Calculated properties

amorphous indium gallium oxide with an atomic In:Ga ratio of 1:5, O atom (bonded to 4 Ga at 1.86 to 2.17 Å), defect-free, quenched sample 1 by DFT (r2SCAN) (remark: such values missed their lab check; a learned potential made the glass) -> NQCC C_Q for ¹⁷O -2.93 MHz, EFG asymmetry parameter η 0.85
a-InGaZnO₄, O atom (bonded to 2 In and 2 Zn; 3.96 Å from the defect) at an O vacancy (charge 0; the missing O was bonded to 1 In and 3 Zn; nearest metals In at 1.5 Å, Zn at 2.0 Å, Zn at 2.1 Å, Zn at 2.2 Å and Ga at 3.9 Å) by HSE06 on r2SCAN geometries (remark: such values missed their lab check; a learned potential made the glass) -> NQCC C_Q for ¹⁷O 3.26 MHz
amorphous indium zinc oxide with an atomic In:Zn ratio of 1:3, O atom (bonded to 1 In and 2 Zn at 1.87 to 2.03 Å), defect-free, quenched sample 3 by r2SCAN with semicore states (remark: such values missed their lab check; a learned potential made the glass) -> NQCC C_Q for ¹⁷O 3.57 MHz
non-crystalline In–Ga–Zn oxide with [In]:[Ga]:[Zn] = 3:1:1, O atom (neighbours In at 2.08 Å (which has 6 O), In at 2.17 Å (5 O), In at 2.18 Å (4 O); 2.82 Å from the defect) at an O vacancy (charge 0; the missing O was bonded to 3 In; nearest metals In at 1.9 Å, In at 1.9 Å, In at 2.0 Å, Ga at 3.5 Å and In at 3.8 Å) by DFT (r2SCAN) (remark: such values missed their lab check; a learned potential made the glass) -> NQCC C_Q for ¹⁷O 5.28 MHz, EFG asymmetry parameter η 0.60
amorphous In-Ga oxide (In:Ga = 3:1), O atom (bonded to 3 In and 1 Ga; 2.94 Å from the defect) at an O vacancy holding two H (charge 0; as two H on metals; the missing O was bonded to 1 In and 2 Ga; nearest metals Ga at 1.8 Å, In at 2.2 Å, Ga at 2.5 Å, Ga at 2.9 Å and Ga at 3.5 Å) by HSE06 on r2SCAN geometries (remark: such values missed their lab check; a learned potential made the glass) -> NQCC C_Q for ¹⁷O 2.98 MHz
amorphous In-Ga-Zn oxide (In:Ga:Zn = 3:2:1), O atom (bonded to 2 In and 1 Ga at 1.87 to 2.21 Å), defect-free, quenched sample 2 by DFT (r2SCAN) (remark: such values missed their lab check; a learned potential made the glass) -> NQCC C_Q for ¹⁷O 3.86 MHz, EFG asymmetry parameter η 0.51
amorphous In-Ga-Zn oxide (In:Ga:Zn = 1:1:4), O atom (bonded to 4 Zn; 3.01 Å from the defect) at interstitial H (charge -1; as a hydroxyl; nearest metals In at 2.5 Å, Zn at 2.7 Å, Zn at 2.7 Å, Zn at 2.7 Å and Zn at 2.7 Å) by DFT (r2SCAN) (remark: such values missed their lab check; a learned potential made the glass; metals trap two of the electrons, and in HSE06 such forms are almost never as stable as charge +1; includes a lasting rearrangement of the glass) -> NQCC C_Q for ¹⁷O -2.38 MHz, EFG asymmetry parameter η 0.76
amorphous In-Zn oxide (In:Zn = 1:5), O atom (bonded to 4 Zn at 1.94 to 2.01 Å), defect-free, quenched sample 2 by HSE06 on r2SCAN geometries (remark: such values missed their lab check; a learned potential made the glass) -> NQCC C_Q for ¹⁷O 1.57 MHz
non-crystalline In–Ga–Zn oxide with [In]:[Ga]:[Zn] = 3:1:2, O atom (bonded to 4 In; 3.47 Å from the defect) at interstitial H (charge +1; as a hydroxyl; nearest metals Zn at 2.2 Å, Ga at 2.5 Å, In at 2.6 Å, In at 2.9 Å and In at 2.9 Å) by DFT (r2SCAN) (remark: such values missed their lab check; a learned potential made the glass) -> NQCC C_Q for ¹⁷O -2.45 MHz, EFG asymmetry parameter η 0.59
non-crystalline In–Ga–Zn oxide with [In]:[Ga]:[Zn] = 4:2:3, O atom (bonded to 2 Ga and 2 Zn at 1.83 to 2.42 Å), defect-free, quenched sample 2 by LAK on r2SCAN geometries (remark: such values missed their lab check; a learned potential made the glass) -> NQCC C_Q for ¹⁷O 2.01 MHz
non-crystalline In–Ga–Zn oxide with [In]:[Ga]:[Zn] = 2:1:3, O atom (bonded to 2 In and 2 Zn at 2.01 to 2.23 Å) (the higher in coupling of 2 such), defect-free, quenched sample 2 by r2SCAN with semicore states (remark: such values missed their lab check; a learned potential made the glass) -> NQCC C_Q for ¹⁷O 3.42 MHz
non-crystalline In–Ga–Zn oxide with [In]:[Ga]:[Zn] = 10:1:1, O atom (bonded to 3 In and 1 Zn at 1.94 to 2.22 Å), defect-free, quenched sample 2 by HSE06 on r2SCAN geometries (remark: such values missed their lab check; a learned potential made the glass) -> NQCC C_Q for ¹⁷O -2.18 MHz
amorphous In-Ga-Zn oxide (In:Ga:Zn = 2:1:1), O atom (bonded to 3 In and 1 Zn at 2.06 to 2.29 Å), defect-free, quenched sample 5 by HSE06 on r2SCAN geometries (remark: such values missed their lab check; a learned potential made the glass; the sign means little, as η is near 1) -> NQCC C_Q for ¹⁷O 3.17 MHz
amorphous In-Ga oxide (In:Ga = 1:1), O atom (bonded to 3 In; 3.16 Å from the defect) at an O vacancy holding one H (charge -1; as H on metal; the missing O was bonded to 1 In and 2 Ga; nearest metals Ga at 1.9 Å, Ga at 2.1 Å, In at 2.2 Å, In at 3.5 Å and Ga at 3.7 Å) by HSE06 on r2SCAN geometries (remark: such values missed their lab check; a learned potential made the glass; metals trap two of the electrons, and in HSE06 such forms are almost never as stable as charge +1) -> NQCC C_Q for ¹⁷O 4.95 MHz
amorphous gallium zinc oxide with an atomic Ga:Zn ratio of 5:1, O atom (bonded to 3 Ga at 1.83 to 1.92 Å), defect-free, quenched sample 1 by HSE06 on r2SCAN geometries (remark: such values missed their lab check; a learned potential made the glass) -> NQCC C_Q for ¹⁷O 6.09 MHz
a-Ga₂O₃, O atom (bonded to 3 Ga; 2.59 Å from the defect) at an O vacancy (charge 0; the missing O was bonded to 3 Ga; nearest metals Ga at 1.5 Å, Ga at 1.7 Å, Ga at 2.2 Å, Ga at 3.3 Å and Ga at 3.5 Å) by HSE06 on r2SCAN geometries (remark: such values missed their lab check; a learned potential made the glass) -> NQCC C_Q for ¹⁷O 5.73 MHz